1. PbSn₂S₂Se in No. 36: LDA lowest zone-centre optic mode frequency (negative when imaginary) 38.99 cm-1